Simulation summary

Q: What does r²SCAN ΔSCF on r²SCAN+rVV10 geometries give for an O atom (in C4H12NO3Si; bonded to C and O) of the adsorbed product of the step O-SiMe2(NMe2)* + O3 → O-SiMe2(NMeCH2-OOOH)* (earlier: SiMe2(NMe2)2 binds at O-H and loses NMe2 as HNMe2) on hydroxylated α-cristobalite SiO2(101) (single silanols, 4.9 OH/nm²) (coverage 0.61 per nm²) (remark: its lab check passed, but had no case like this; the product may have lower forms; less sure, as electrons probably drifted into a level that the hole pulls down)?
A: The oxygen 1s ionisation energy referred to the adsorbate-free surface's vacuum level after calibration against a single measured line is 539.42 eV, the O 1s binding energy shift relative to the substrate peak is 1.45 eV and the screening component of the substrate-referenced oxygen 1s binding-energy shift is -0.54 eV.